Calculated properties

1. CeFe2P2 (space group I4/mmm), Li substituting for Ce, 1 in 5: SevenNet-l3i5 (machine-learned potential) substitution energy 1.6 eV
2. ZrRhAu (space group I4mm): PET-OMAD-S (machine-learned potential) (remark: without LO-TO splitting) top optical phonon 177 cm⁻¹
3. Co$_2$AuAgSn$_4$ (space group P2/m): r2SCAN meta-GGA lattice constant a 5.357 Å, lattice constant b 4.088 Å, lattice constant c 7.090 Å
4. YHf5In8 (space group Cm), middle pair: PET-OMat-S (machine-learned potential) (remark: doubtful: the result may have an error that comes from the set-up or the analysis) interaction energy of the pair (negative for attraction) -0.348 eV
5. CoCNO$_2$H$_5$Cl$_2$ (space group C2/c), neutral cobalt vacancy, 48-atom simulation cell: LDA+U net spin moment of the cell 11 μB, largest spin moment on one atom 2.913 μB
6. La$_5$Pd$_2$Al (space group Fmmm), zinc-for-aluminum substitution, substituted fraction x = 1/4: r2SCAN meta-GGA substitution energy 0.3 eV
7. WFr2Br6 (space group Fm-3m): r2SCAN meta-GGA energy of formation -1.3 eV per atom
8. HfSHBr, Nb substituting for Hf in a sheet, 1 in 9: r2SCAN meta-GGA net spin moment of the cell 1 μB, largest spin moment on one atom 0.692 μB
9. K$_2$BaCd$_2$Te$_4$ (space group P$\bar{1}$), antimony-for-cadmium substitution, substituted fraction x = 1/6: DFT (PBEsol) net spin moment of the cell 1 μB, largest spin moment on one atom 0.318 μB
10. Ti6NO2 (space group P-31m), (11-20) surface, 7.7 Å film: HSE06 hybrid DFT work function 3.6 eV
11. Au$_{13}$Cu$_3$ (space group Amm2), neutral copper antisite on the gold site (site 1 of 7), 32-atom supercell, Au-rich conditions: HSE06 hybrid DFT (remark: doubtful: it includes the strain energy of another functional's geometry) defect formation energy -0.1 eV
12. Ca$_6$YSe$_8$ (space group I4/mmm), tantalum-for-calcium substitution, substituted fraction x = 1/12: DFT (PBEsol) density of states within about 0.4 eV of the Fermi level 0.236 states/eV per atom
13. AgZn$_2$GaS$_4$ (100) surface (space group I$\bar{4}$2m), film thickness 11.0 Å: HSE06 hybrid DFT computed smallest direct gap 2.495 eV
14. Sr$_2$ScTiO$_6$ (space group C2/m), neutral scandium antisite on the strontium site, 30-atom simulation cell: HSE06 hybrid DFT density of states within about 0.4 eV of the Fermi level 0.080 states/eV per atom, spin polarisation near the Fermi level -51.84 %, net spin moment of the cell 2 μB, largest spin moment on one atom 0.582 μB
15. La$_2$O (110) surface (space group P4/mmm), film thickness 7.7 Å: HISS (remark: doubtful: it includes the strain energy of another functional's geometry) surface energy 0.6 J/m²
16. BiSb$_3$Se$_6$ (010) surface (space group P2$_1$/m), film thickness 8.0 Å: HISS+SOC electron affinity 4.2 eV
17. copper(II) metasilicate (space group Pmma), lithium-for-silicon substitution, 25% Li doping: PBEsol+DMFT (remark: not the ground state) largest lasting moment of a d shell in the paramagnet 1.003 μB, largest instantaneous moment of a d shell 1.157 μB
18. BaNiO3 (space group P63mc), (11-20) surface, 11.2 Å film: r2SCAN meta-GGA electron affinity 3.9 eV
19. Ti$_7$WO$_{16}$ (space group P1): r2SCAN meta-GGA mean distance from W to its 7 nearest neighbours 2.036 Å
20. Hf$_3$Co$_4$Ge$_4$ (space group Immm): HSE06 hybrid DFT density of states within about 0.4 eV of the Fermi level 0.382 states/eV per atom
21. SrRuIrO$_6$ (space group P312): AK13 (remark: doubtful: the moment doesn't fit the electron count, so bands are partly filled on this k-mesh) largest spin moment on one atom 0.366 μB
22. W2Mo3S5Se5 (space group Cm): rVV10 volume 20 Å³ per atom
23. A15 Nb3Sn (space group Pm-3n), Hf substituting for Nb, 1 in 24: rVV10 density of states within about 0.4 eV of the Fermi level 1.167 states/eV per atom
24. In6GaBi (space group P4/mmm), neutral Ga interstitial, 32-atom cell, from the pure elements: DFT (PBEsol) defect formation energy 0.6 eV
25. HfAsP (space group P4/nmm), (100) surface, 10.7 Å film: r2SCAN meta-GGA mean distance to the nearest neighbour 2.623 Å, distance between the film's outermost nuclei 9.216 Å, shortest distance between two atoms 2.443 Å
26. Au$_5$Sn (space group R32), indium-for-tin substitution, substituted fraction x = 1/4: r2SCAN meta-GGA (remark: doubtful: the k-mesh, or the interpolation on it, may be too coarse) lattice constant a 5.133 Å, lattice constant c 14.46 Å
27. Ca$_2$MgS$_3$ (space group P$\bar{3}$m1), antimony-for-magnesium substitution, substituted fraction x = 1/4: MACE-MPA-0 (machine-learned potential) substitution energy 3.3 eV
28. SrAgVTe$_3$ (100) surface (space group P2$_1$/m), film thickness 7.6 Å: PBEsol+SOC work function 4.5 eV
29. BaAuZnIn (space group R3m): r2SCAN+SOC density of states within about 0.2 eV of the Fermi level 0.739 states/eV per atom, mean Fermi velocity 3.730 10⁵ m/s
30. YSc$_2$Rh$_3$ (space group P4/mmm), neutral scandium antisite on the yttrium site, 24-atom supercell, elemental reference states: DFT (PBEsol) defect formation energy -0.4 eV
31. Fe$_2$Co$_4$CGe$_2$ (101) surface (space group I4/mmm), film thickness 16.5 Å: DFT (PBEsol) net moment 0.2 μB per atom
32. Ti$_5$Ge$_3$ (space group P$\bar{3}$1m), bismuth-for-germanium substitution, substituted fraction x = 1/18: BEEF-vdW substitution energy 2.0 eV